DFT results

| Formula | Symmetry | Case | Theory | Remark | Result |
|---|---|---|---|---|---|
| aluminium tetraoxycarbide | Cmc2$_{1}$, no. 36 | +2% biaxial strain in the (001) plane | HSE06 | doubtful: two programs disagree under PBEsol | strain-induced change in total energy 7.875 meV atom⁻¹ |
| Sn2Ge3Se5 | Immm | +3% biaxial strain in the (001) plane | vdW-DF2 | - | strain-induced change in total energy 12.74 meV atom⁻¹; average in-plane stress (σ$_{xx}$ + σ$_{yy}$)/2 (tensile > 0) 2.365 GPa |
| Fe$_{2}$Sb$_{3}$ | R$\bar{3}$c, no. 167 | +1.5% biaxial strain in the (0001) plane, other dimensions held | SevenNet-0 (machine-learned potential) | doubtful: it relaxed to a cell whose proportions differ from the given one's by over 8% | strain-induced change in total energy 5.906 meV atom⁻¹; average in-plane stress (σ$_{xx}$ + σ$_{yy}$)/2 (tensile > 0) 3.046 GPa |
| AgCuCdSiTe$_{4}$ | I$\bar{4}$, no. 82 | -0.8% biaxial strain in the (001) plane | r2SCAN | - | strain-induced change in total energy 0.669 meV atom⁻¹; average in-plane stress (σ$_{xx}$ + σ$_{yy}$)/2 (tensile > 0) -0.442 GPa |
| BaNa$_{2}$GeSSe$_{3}$ | Cm, no. 8 | -1% biaxial strain in the (001) plane | SevenNet-0 (machine-learned potential) | - | strain-induced change in total energy 0.709 meV atom⁻¹; average in-plane stress (σ$_{xx}$ + σ$_{yy}$)/2 (tensile > 0) -0.407 GPa |
| RuInO$_{4}$ | P2$_{1}$/c, no. 14 | +3% biaxial strain in the (001) plane | PET-OMat-S (machine-learned potential) | - | strain-induced change in total energy 15.34 meV atom⁻¹; average in-plane stress (σ$_{xx}$ + σ$_{yy}$)/2 (tensile > 0) 6.508 GPa |
| stannite Cu2HgGeS4 | I-42m | +2% uniaxial strain along [100], other dimensions held | PBEsol | - | strain-induced change in total energy 1.993 meV atom⁻¹; applied uniaxial stress (σ > 0 for tension) 2.039 GPa |
| Rh$_{3}$Zn | Imm2, no. 44 | -1.5% biaxial strain in the (100) plane | r2SCAN | doubtful | strain-induced change in total energy 9.016 meV atom⁻¹ |
| LiH$_{4}$PCO$_{3}$ | P2$_{1}$/c, no. 14 | +2.4% uniaxial strain along [010] | rVV10 | - | strain-induced change in total energy 0.678 meV atom⁻¹; applied uniaxial stress (σ > 0 for tension) 0.887 GPa |
| Ag2HgGeSe4 | Pmn21 | -1% biaxial strain in the (001) plane | PBEsol | - | strain-induced change in total energy 1.294 meV atom⁻¹; average in-plane stress (σ$_{xx}$ + σ$_{yy}$)/2 (tensile > 0) -0.758 GPa |
| NiCu$_{6}$Zn | P4/mmm, no. 123 | +1.5% biaxial strain in the (001) plane | SevenNet-0 (machine-learned potential) | - | strain-induced change in total energy 1.569 meV atom⁻¹; average in-plane stress (σ$_{xx}$ + σ$_{yy}$)/2 (tensile > 0) 1.320 GPa |
| Ca$_{2}$FeO$_{3}$Cl | P4/nmm, no. 129 | -1% biaxial strain in the (001) plane | SevenNet-l3i5 (machine-learned potential) | - | strain-induced change in total energy 1.769 meV atom⁻¹; average in-plane stress (σ$_{xx}$ + σ$_{yy}$)/2 (tensile > 0) -1.863 GPa |